Computed values

amorphous Si3N4 with 4.3 NH2 and 4.3 NH per 100 Å² of surface, reaction N-H* + SiH(NMe2)3 → N-Si(NMe2)3* + H2 (SiH(NMe2)3 = tris(dimethylamino)silane), cell footprint 1.16 nm², gas pressure set to 10 Pa by transition-state theory on optB88-vdW//r2SCAN+rVV10 (remark: r2SCAN+rVV10 missed its lab check on sticking probabilities; its edge-sharing tetrahedra may be unusually reactive; one patch of a glass that a learned potential made; the adsorbed and transition states count from slightly different forms of the surface; the slab has a lower form; with estimated vibrations) → log10 of the rate constant of the reaction from the adsorbed state in s⁻¹ (250 °C) -5.8
a-SiO2 slab with 4.1 surface OH per nm², reaction O-H* + Ru(dmbd)(CO)3 → O-Ru(CO)3(dmbd·H)* (Ru(dmbd)(CO)3 = tricarbonyl(2,3-dimethylbutadiene)ruthenium) at a full inhibitor layer of bis(dimethylamino)dimethylsilane (bound by SiMe2(NMe2)2 + H* → SiC4H12N* + C2H7N; 2.1 per nm²), less one molecule per cell,, cell footprint 1.45 nm², gas pressure set to 10 Pa by transition-state theory on rev-vdW-DF2//r2SCAN+rVV10 (remark: not checked against measurements; one patch of a glass that a learned potential made; the reference layer relaxed to a lower form; the slab has a lower form; with estimated vibrations) → log10 of the rate constant of the reaction from the adsorbed state in s⁻¹ (250 °C) -10.0
a-Al2O3 slab with 7.2 surface OH per nm², reaction nPrCOOH → C4H7O2* + H* (nPrCOOH = butanoic acid), cell footprint 1.11 nm², gas pressure set to 10 Pa by transition-state theory on ωB97M-V//r2SCAN+rVV10 (remark: r2SCAN+rVV10 missed its lab check on sticking probabilities; one patch of a glass that a learned potential made; the slab has a lower form) → log10 of the rate constant of the reaction from the adsorbed state in s⁻¹ (250 °C) 12.7
bare Ru(0001) slab, reaction HfCl4 → HfCl3* + Cl* at a full inhibitor layer of CF3COOH (bound by CF3COOH → C2O2F3* + ½ H2; 6.3 per nm²), cell footprint 1.57 nm², gas pressure set to 10 Pa by transition-state theory on optB88-vdW//r2SCAN+rVV10 (remark: not checked against measurements; the inhibitors move aside, over an unknown barrier; with estimated vibrations) → log10 of the rate constant of the reaction from the adsorbed state in s⁻¹ (250 °C) -11.5
a-HfO2 slab with 6.7 surface OH per nm², reaction O-[C6H15Si]* + HfCp(NMe2)3 → O-Hf(C5H5)(NMe2)2* + [C6H15Si]NMe2 (HfCp(NMe2)3 = (cyclopentadienyl)tris(dimethylamido)hafnium) at a full inhibitor layer of butyl(dimethylamino)dimethylsilane (bound by SiMe2(nBu)(NMe2) + H* → SiC6H15* + C2H7N; 2.5 per nm²), less one molecule per cell,, cell footprint 1.19 nm², gas pressure set to 10 Pa by transition-state theory on rev-vdW-DF2//r2SCAN+rVV10 (remark: not checked against measurements; from a constrained structure, not a true saddle; one patch of a glass that a learned potential made; with estimated vibrations) → log10 of the rate constant of the reaction from the adsorbed state in s⁻¹ (250 °C) -27.2